## amorphous InGaZnO4 of low density (4.75 g/cm³), Zn atom (bonded to 4 O; 3.29 Å from the defect) at interstitial H (charge -1; as H on metal; nearest metals Ga at 1.6 Å, In at 2.9 Å, Zn at 2.9 Å, In at 3.1 Å and Zn at 3.1 Å)
DFT-r2SCAN results
remark: such values missed their lab check; a learned potential made the glass; the structure isn't a minimum in HSE06; usually not the lowest form at this charge; includes a lasting rearrangement of the glass
electric quadrupole interaction constant C_Q(⁶⁷Zn): 27.2 MHz
quadrupolar asymmetry parameter η$_Q$: 0.39

## dehydrated surface of amorphous SiO$_2$ bearing strained, exposed Si centers and 1.4 free OH groups per square nanometer, reaction O-H* + B2H6 → O-B2H5* + H2, 1.45 nm² surface unit cell, gas-phase pressure of 10 Pa
transition-state theory on optB88-vdW//r2SCAN+rVV10 results
remark: r2SCAN+rVV10 missed its lab check on sticking probabilities; one patch of a glass that a learned potential made; other bonds change too; the slab has a lower form; with estimated vibrations
log10 of the forward rate constant from the adsorbed state (s⁻¹) at 250 °C: 0.3

## the gas-phase dissociative ionization e⁻ + PH2(SH) → PH(SH)⁺ + H + 2 e⁻
CCSD(T)//ωB97X-D3(BJ) results
remark: not checked against measurements
thermodynamic threshold (T = 0 K): 11.29 eV

## AgCl(100), reaction Ag(NH3)* + NH3(g) → Ag(NH3)2* at a top Ag atom (originally bonded to 4 Cl), 1.81 nm² cell
rev-vdW-DF2//r2SCAN+rVV10 results
remark: not checked against measurements; a state is an ion pair, not a neutral adsorbed molecule; a state may be metastable; the whole slab distorted, so it may not be the real surface
energy of reaction for ligand uptake: -0.67 eV

## Ru (Fm-3m, No. 225), Pb_Ru at the (111) intrinsic stacking fault
PBEsol on rescaled r2SCAN geometries (VASP) results
remark: not checked against measurements; the reference site may not be converged
segregation energy at the site closest to the fault plane (negative = bound): 0.977 eV
segregation energy at the lowest-energy site near the fault (negative = bound): -0.075 eV

## bulk crystalline Al$_2$O$_3$ (R-3c), etch reaction 1/2 Al2O3(s) + 3 HCl(g) + NH3(g) → AlCl3(NH3)(g) + 1.5 H2O(g)
r2SCAN+rVV10 results
overall reaction energy per atom removed: -0.18 eV

## W$_2$As$_3$ (C2/m, No. 12), r²SCAN geometry, b < c < a setting
PBEsol + Boltzmann transport with a constant mean free path results
remark: the same calculation in r2SCAN missed its lab check
apparent carrier conc. n$_{Hall}$ at 295 K (from magnitude of avg. R$_H$): 2.29 ×10²² cm⁻³
Hall-effect mobility at 295 K per nm of carrier mean free path: 0.951 cm2/V·s

## gaseous TiCl3(OSiH3), name: trichloro(siloxo)titanium
ωB97M-V//ωB97X-D3(BJ) results
energy of the optimised anion relative to the vertically formed anion: -0.72 eV

## a free-standing (001) film of 6 cation layers cut from monoclinic (P21/c) Hf0.5Zr0.5O2, Hf and Zr in alternate planes, with 1 × (3 O replaced by 2 N) on each face per 27 Å² cell
r2SCAN+rVV10 results
remark: not checked against measurements
diagonal component of the surface stress tensor along the 5.11 Å cell edge (tension positive): -1.27 N/m
surface stress σ$_s$ perpendicular to the 5.11 Å cell vector (negative if compressive): 3.33 N/m
surface shear stress magnitude along the 5.11 Å cell vector: 3.45 N/m

## pre-reaction complex of the gas-phase ligand exchange MoO$_2$F$_2$ + AlH(CH$_3$)$_2$ → MoH(O)$_2$F + Al(CH$_3$)$_2$F, in the singlet electronic state
ωB97X-D3(BJ) results
molar entropy at 298 K and 1 bar referenced to the isolated reactants: -171.7 J/(mol K)
r(Mo–Al) for the extra bond linking the two reactants: 2.82 Å
Mayer bond order (MBO) of the additional Mo–Al bond linking the reactants: 0.22
r(O–Al) for the extra bond linking the two reactants: 1.83 Å
Mayer bond order (MBO) of the additional O–Al bond linking the reactants: 0.68
Hirshfeld partial charge summed over the first reactant's atoms: -0.10 e

## Mo(110) surface carrying 10.7 adsorbed chlorine atoms per nm², with no termination before adsorption, 0.84 nm^2 surface supercell
r2SCAN+rVV10 results
initial-state mean Bader charge of the surface molybdenum atoms that go on to bond 2 added Cl: -0.07 e
⟨q$_{Bader}$⟩ after modification, surface Mo coordinated by 2 added Cl: 0.37 e
d$_{bb}$(Mo–Mo), mean over intact back bonds, before modification, surface Mo bonded to 2 added Cl: 2.695 Å
final mean length of surviving Mo–Mo back bonds at surface Mo coordinated by 2 added Cl: 2.712 Å

## AuAl2 (Fm-3m), interstitial C, most stable site, C next to 4 Al and 1 Au
DFT-r2SCAN results
net Bader charge of carbon: -2.38 e
carbon atomic volume V from Bader partitioning: 18.2 Å^3

## first intermediate in the aqueous cleavage of the Si-N bond of Si(OH)3-NHCH3 (a cluster model of SiCN) by water (helped by H3PO4), 3 further explicit waters, etchant at 1 mol/L, associative path; at this point: adduct
B3LYP-D4/C-PCM results
distance between the central Si and the leaving N: 1.941 Å

## rutile TiO2 with 1 Ge for Ti in 8 formula units, (101) film clamped to the lattice of RuO2, space group P-1, the ideal rutile cell's axes, single domain at 0 K and fixed strain
DFT-PBEsol results
remark: the same calculation in r2SCAN+rVV10 missed its lab check; undoped rutile TiO2 comes out much too soft
minimum eigenvalue of the total (electronic + ionic) dielectric tensor: 100
intermediate principal value of the static permittivity tensor: 132
maximum principal static relative permittivity: 179

## monoclinic HfO2 (P21/c), Ca on Hf's site
r2SCAN with HSE06 band edges + a polaron self-interaction correction results
remark: a charge may not be stable; the host's gap may be too narrow; the carriers probably lie mostly on the host's atoms
(1−/2−) level relative to the valence band maximum: 1.18 eV
(1−/2−) level's depth below the conduction band minimum: 4.50 eV

## pristine W(110), HfCl4 adsorbed on a full inhibitor layer of trimethoxy(propyl)silane (bound by Si(nPr)(OMe)3 → SiC5H13O2* + CH2O* + ½ H2; 2.0 per nm²), simulation cell cross-section 1.48 nm²
transition-state theory on rev-vdW-DF2//r2SCAN+rVV10 results
remark: not checked against measurements; with estimated vibrations
Arrhenius activation energy for molecular desorption (250 °C): 1.57 eV
log10 of the rate coefficient for molecular desorption in s⁻¹ at 150 °C: -0.9
log10 of the rate coefficient for molecular desorption in s⁻¹ at 250 °C: 2.7
log10 of the rate coefficient for molecular desorption in s⁻¹ at 350 °C: 5.1